First-principles data

Compound; Space group; System; Functional; Remark; Result
TaBe3; R-3m; r2SCAN structure; r²SCAN + Boltzmann transport with a constant mean free path; not checked against measurements; "transverse orbital magnetoresistance Δρ/ρ (averaged over three axes, with field times mean free path at 100 T nm) 1.8 %; transverse orbital magnetoresistance Δρ/ρ (averaged over three axes, with field times mean free path at 1000 T nm) 53 %; longitudinal orbital magnetoresistance Δρ/ρ (averaged over three axes, with field times mean free path at 100 T nm) 1.0 %; longitudinal orbital magnetoresistance Δρ/ρ (averaged over three axes, with field times mean free path at 1000 T nm) 26 %"
low-density amorphous InGaZnO4 (4.75 g/cm³); -; "O atom (neighbours Zn at 1.90 Å (which has 4 O), In at 2.07 Å (4 O), In at 2.15 Å (5 O); 2.91 Å from the defect) at an O vacancy holding two H (charge 0; as two H on metals; the missing O was bonded to 2 In and 1 Ga; nearest metals Ga at 1.9 Å, In at 2.3 Å, In at 2.3 Å, In at 3.5 Å and Zn at 4.0 Å)"; r²SCAN; "not checked against measurements; a learned potential made the glass; with the core hole its sign may differ"; "initial-state O 1s binding-energy shift (relative to its element's mean in the defect-free film) -0.11 eV; initial-state O 1s binding-energy shift (relative to the same atom without the defect) 0.35 eV"
a 5-atom Ag cluster on θ-TaN(0001), with a full layer of NH in the places of the next N; -; lowest form found, unreacted with the surface; RPBE; "the same calculation in r2SCAN+rVV10 missed its lab check; a larger cell may hold a lower, longer shape; an idealized termination"; "binding energy per atom against isolated adatoms (positive if bound) 0.92 eV; energy to detach one atom as an isolated adatom 1.25 eV; energy per atom relative to the bulk metal 0.92 eV; binding energy per atom against free atoms (positive if bound) 1.10 eV; energy to split into adsorbed clusters of 3 and 2 atoms 1.21 eV"
single Si atom adsorbed on the bare (001) surface of W2N in the tetragonal β-Mo2N structure; -; -; RPBE; "the same calculation in r2SCAN+rVV10 missed its lab check on barriers; the surface is metastable, as it has a lower form"; hopping diffusion barrier in the easiest direction 1.576 eV
N vacancy near the interface of Al0.25Ga0.75N strained in-plane to the GaN(0001) lattice; -; 1.6-Å depth in GaN relative to interface 1, (0001) (Ga-polar) GaN face adjoining Al0.25Ga0.75N, bonded to 4 Ga atoms; HSE; one site in one model; "net spin moment (charge state +1) 0.00 μB; shortest distance across the vacancy, Ga-Ga (charge state +1) 3.20 Å"
the Nb adatom on Nb/Si-terminated C40 NbSi2(11-20); -; ideal cut, lowest-energy termination; PBEsol + transition-state theory with r²SCAN vibrations; "the same calculation in r2SCAN missed its lab check on pure metals' adatoms; a lower path may exist; may not be converged with the cell's size; this ideal face wouldn't be stable in equilibrium"; "log10 of the defect's own diffusion coefficient in cm²/s at 300 °C (along [001]) -29.8; log10 of the surface mass-transport diffusivity δD in cm³/s at 100 °C (along [001], stoichiometric crystal) -69.9; log10 of the surface mass-transport diffusivity δD in cm³/s at 300 °C (along [001], stoichiometric crystal) -48.7; log10 of the surface mass-transport diffusivity δD in cm³/s at 400 °C (along [001], stoichiometric crystal) -42.9"
bare NiAl(110); -; Si atom (bonded to 2 H and 2 N, and to 2 Ni of the surface) of intact adsorbed SiH2(NMe2)2, coverage 1.08 per nm²; r²SCAN+rVV10; -; "bond length Si-H 1.71 Å; shortest bond length Si-N 1.72 Å; longest bond length Si-N 1.82 Å; bond length Si-Ni (to the surface) 2.27 Å; height above the adsorbate-free surface's top heavy atom 1.8 Å"
wurtzite GaN; P63mc; Fe on Ga's site next to interstitial H, charge +1, spin 5/2, about C3v symmetry, nucleus: Ga with 4 N at 1.90 to 2.01 Å and 1 Fe at 2.65 Å, 2.65 Å from the atom with the most spin, mean of 3 alike; DD-PBE0 on HSE06 geometries; the sign means little, as η is near 1; quadrupole coupling eQVzz/h of ⁶⁹Ga -24.6 MHz
β-Si3N4; P63/m; interstitial Ta, charge +2, spin 3/2, about S6 symmetry, nucleus: Si with 4 N at 1.70 to 1.78 Å, 2.85 Å from the atom with the most spin, mean of 6 alike; PBEsol on HSE06 geometries; the isotropic part lacks core polarization; "isotropic ²⁹Si hyperfine coupling a -2.16 MHz; axial ²⁹Si hyperfine coupling b (A∥ = a + 2b) -0.58 MHz"
(0001) face of ruthenium with 25% of its hcp hollows filled by oxygen in a 2×2 superstructure; -; "surface Ru atom (bonded to H and 9 Ru; 1.2 Å below the adsorbate-free surface's top heavy atom; one of 2 alike) beside intact adsorbed 3-hexyne, θ = 0.99 nm⁻²"; PBEsol ΔSCF on r²SCAN+rVV10 geometries; its lab check passed, but had no case like this; "core-level Ru 3d5/2 binding energy (from the Fermi level, calibrated to one measured line) 279.59 eV; core-level Ru 3d5/2 binding-energy shift (relative to the substrate's own line) -0.40 eV"
bare Mo(110); -; "reaction [C5H14NSi]* + GaCl3 → Cl* + [C5H14NSi]GaCl2* at a full inhibitor layer of (dimethylamino)trimethylsilane (bound by SiMe3(NMe2) → SiC5H14N* + ½ H2; 2.0 per nm²), 1.54 nm² cell, gas at 10 Pa"; transition-state theory on rev-vdW-DF2//r²SCAN+rVV10; "not checked against measurements; an upper limit; with estimated vibrations"; log10 of the reaction probability per collision (250 °C) 0.0
Ti adatom, Se side, on free-standing monolayer Janus 2H-MoSSe; -; -; rev-vdW-DF2; "the same atoms are lower as another defect; not checked against measurements"; binding energy of the free neutral atom to the sheet (positive if bound) 2.10 eV
monoclinic HfO2; P21/c; interstitial Hf, charge +3, spin 1/2, about C1 symmetry, nucleus: O with 4 Hf at 2.04 to 2.22 Å, 2.04 Å from the atom with the most spin; PBEsol on HSE06 geometries; the sign means little, as η is near 1; quadrupole coupling eQVzz/h of ¹⁷O -1.50 MHz
In2IrLi; Fm-3m; -; RPBE; not checked against measurements; squared Drude plasma energy 43.9 eV²
the gas-phase reaction SiH3OCH(CH3)2 → SiH3OCHCH3 + CH3; -; -; rev-vdW-DF2//PBE0-D3(BJ); not checked against measurements; reaction enthalpy at 298 K 350.3 kJ/mol
pristine copper (111) substrate; -; "C atom (in C5H5; bonded to H and 2 C) of reacted MgCp2 (split into C5H5Mg (on Cu) and C5H5 (on Cu)), θ = 1.14 nm⁻²"; r²SCAN on r²SCAN+rVV10 geometries; other products may be lower; "Bader charge of C (ground state) -0.17 e; Bader charge of C (with the core hole, counting its charge) -1.23 e; adsorbate's gain of Bader electrons with the core hole (which overstates the charge transfer) 0.67"
gaseous SnH3(OH); -; name: trihydrido(hydroxo)tin; binary-encounter-Bethe (BEB) theory on Hartree-Fock orbitals with an ωB97M-V threshold; not checked against measurements; "total electron-impact ionization cross section at 12 eV 0.144 Å²; total electron-impact ionization cross section at 15 eV 0.912 Å²; total electron-impact ionization cross section at 20 eV 2.46 Å²; total electron-impact ionization cross section at 30 eV 4.68 Å²; total electron-impact ionization cross section at 50 eV 6.31 Å²; total electron-impact ionization cross section at 70 eV 6.61 Å²"
Si(100) 2×1 with both atoms of every dimer bearing one H; -; "etch step (*Si)SiF3 + H2O2(g) → *Si(OH) + SiF3(OH)(g) (H2O2 breaking the last Si-Si back bond; once the site has reacted with 2 HF), 1.18 nm² surface cell"; RPBE//r²SCAN+rVV10; not checked against measurements; "adsorption energy before reaction (negative if bound) 0.13 eV; reaction energy (from the separated reactants to the separated products) -5.08 eV"
[Co(C2H7NO)(OH)(H2O)3]⁺ in aqueous solution; -; "octahedral, quartet, ligand bound by 1 alcohol OH and 1 amine N, protonated at coordinated alcohol O; ligand, in any protonation state: ethanolamine"; ωB97M-V/SMD//B3LYP-D4 with no outer waters; -; "intrinsic atomic orbital charge on Co 1.37 e; intrinsic atomic orbital charge on the ethanolamine ligand 0.20 e; mean intrinsic atomic orbital charge per water ligand 0.07 e; intrinsic atomic orbital charge on the hydroxide ligand -0.79 e; intrinsic atomic orbital charge on the most positive H 0.429 e; spin population on Co 2.76"
intermediate of the gas-phase reaction Mo(MeCp)(CO)2(NO) + Si(NH2)4 → Mo(NH2)(CO)2(NO) + Si(NH2)3(cyclo[C(CH3)CHCHCHCH]); -; "singlet, with both the old and the new bonds; second reactant: a molecular model of an amino group; surface modeled: silicon nitride"; ωB97M-V//ωB97X-D3(BJ); not checked against measurements; enthalpy at 298 K relative to the separated reactants 126.0 kJ/mol
bare C54-TiSi2(001); -; "Mo atom (in F4Mo; bonded to 4 F, and to 2 Si of the surface) of reacted MoF6 (split into F4Mo (on Si and Ti) and 2 × F (on Ti)), coverage 0.64 per nm²"; r²SCAN on r²SCAN+rVV10 geometries; "the thin slab distorts; the surface is metastable, as it has a lower form; other products may be lower"; "Bader charge of Mo (ground state) 1.54 e; Bader charge of Mo (with the core hole, counting its charge) 1.12 e; adsorbate's gain of Bader electrons with the core hole (which overstates the charge transfer) 1.32"
Gd-doped polar orthorhombic ZrO2 (Pca2₁) with Gd on 6.25% of cation sites and charge-compensating vacancies on 1.56% of O sites; -; coherent with the (001) plane of the polar phase at +3% biaxial strain, in its own most stable orientation, one SQS supercell (Zr30Gd2O63); r²SCAN+rVV10; -; "volume per cation site 35.56 Å³; mean in-plane stress (positive if tensile) 8.3 GPa"
Co_Mo defect in a free-standing 2H-MoSe2 monolayer; -; -; HSE; such values missed their lab check; "transition level above valence band (0/-1) 1.17 eV; transition level below conduction band (0/-1) 0.81 eV; transition level relative to the vacuum level (0/-1) -4.55 eV"
Cl_O in amorphous Ga-Zn oxide (Ga:Zn = 1:1); -; O site originally coordinated by two Ga (1.83, 1.84 Å) and one Zn (1.98 Å), Fermi level at the CBM, referenced to ½Cl2 and ½O2; r²SCAN; "a learned potential made the glass; not checked against measurements; one site in one model; the ion has left its site, so it's more like an interstitial near a neutral vacancy"; formation energy (charge -1) 2.97 eV
gaseous SiPh; -; name: phenylsilicon; binary-encounter-Bethe (BEB) theory on Hartree-Fock orbitals with an ωB97M-V threshold; not checked against measurements; "total electron-impact ionization cross section at 50 eV 15.9 Å²; total electron-impact ionization cross section at 70 eV 16.3 Å²; total electron-impact ionization cross section at 100 eV 15.5 Å²; total electron-impact ionization cross section at 200 eV 11.9 Å²; total electron-impact ionization cross section at 500 eV 6.86 Å²; total electron-impact ionization cross section at 1000 eV 4.13 Å²"
gas-phase dissociative electron attachment e⁻ + BH2(NEt2) → BH2⁻ + NEt2; -; -; B2GP-PLYP-D3(BJ)//ωB97X-D3(BJ); "not checked against measurements; a ground state's spin is unsure"; thermochemical threshold energy at 0 K 5.40 eV
zinc-blende silicon carbide; -; niobium-for-silicon substitution, 1E20 defects/cc, defect charge +1, free-carrier scattering off; HSE06 (partly with r²SCAN force constants) + T-matrix and Boltzmann transport; "the same calculation in r2SCAN missed its lab check on dopants that give free carriers; the defect's scattering is probably a little low; from a small supercell, whose images affect the defect strongly"; "mean phonon-defect scattering rate from the force-constant change alone (2 THz) 0.20 ns⁻¹; mean phonon-defect scattering rate from the force-constant change alone (3 THz) 1.0 ns⁻¹; mean phonon-defect scattering rate from the force-constant change alone (4 THz) 3.5 ns⁻¹; mean phonon-defect scattering rate from the force-constant change alone (6 THz) 24 ns⁻¹; mean phonon-defect scattering rate from the force-constant change alone (8 THz) 97 ns⁻¹; mean phonon-defect scattering rate from the force-constant change alone (12 THz) 32 ns⁻¹"
bare Pt(111); -; reaction MoCp2H2 → MoH2(C5H5)* + C5H5* (MoCp2H2 = bis(cyclopentadienyl)dihydridomolybdenum), 1.07 nm² cell; r²SCAN+rVV10; "this method missed its lab check on barriers; a higher saddle may lie on the way; its electronic state is in doubt; the adsorbed molecule has a nearly broken bond; the path was followed in a higher electronic state"; activation barrier (from the adsorbed state) 0.43 eV
TS2 (aqueous Si–O cleavage by HF2⁻, SiF3-OSi(OH)3 cluster model of SiO2); -; "3 further explicit waters, etchant at 1 mol/L, associative path; at this point: Si-F forms and H transfer"; B3LYP-D4/C-PCM; -; "Si-O distance (bond to the leaving group) 1.684 Å; magnitude of the imaginary frequency 40 cm-1; Si-F distance (forming bond) 2.598 Å; angle between the forming bond and the bond to the leaving group 81 degrees"
electron-induced fragmentation of a free Ni(NH2) molecule into a singly charged nickel cation, neutral NH2 and 2 outgoing electrons; -; -; PBE0-D3(BJ)//ωB97X-D3(BJ); "not checked against measurements; the double hybrid and the other functionals disagree"; thermochemical threshold energy at 0 K 10.47 eV
zinc-blende GaAs; F-43m; Gd on Ga's site, neutral; GGA-PBEsol; from a small supercell, whose images affect the defect strongly; on-site force constant of Gd (in any direction) 10.1 eV/Å²
half-reaction [VO2(H2O)4]⁺(aq) + H⁺(aq) + e⁻ → [VO(OH)(H2O)4]⁺(aq); -; -; LC-ωPBE-D3(BJ)/SMD//B3LYP-D4 with no outer waters; "the same calculation in ωB97M-V/SMD missed its lab check; the method's mean absolute error on like measurements is 0.44 V"; standard reduction potential vs SHE 1.17 V